Simulation summary

Sc$_{2}$MgGeN$_{4}$ (I$\bar{4}$2m) by DFT (PBEsol) => static k value 11